With r²SCAN-D4, we obtain for Cu on framework Al in siliceous CHA zeolite with 0 Ge a binding energy Eb of adsorbed CO2 of 40.5 kJ mol⁻¹, a density of 1.63 g/cc and a PLD of 3.2 Å.